First-principles data

| Formula | Symmetry | Case | Functional | Remark | Result |
|---|---|---|---|---|---|
| CoAgZn2 | P4/mmm | -1% biaxial strain in the (001) plane | WC | - | calculated energy band gap 0.0 eV |
| In3Al2As2Sb3 | Imm2 | -2.25% biaxial strain in the (001) plane | TPSS | doubtful: the gap is so narrow that the bands may be crossed or inverted | calculated Eg^dir 0.115 eV |
| Sr2HfSnO6 | P4/mmm | on the lattice of Sr2TiSnO6 | AM05 | - | calculated Eg^dir 4.674 eV |
| Sc3In3AlN7 | Cm | +2% biaxial strain in the (001) plane | PBEsol | - | calculated energy band gap 1.3 eV |